DFT results

1. C9H8N2O6 (space group P-1, triclinic): r2SCAN+rVV10 distance to the convex hull 308 meV per atom, E_coh 5.00 eV per atom, density 1.71 g/cm³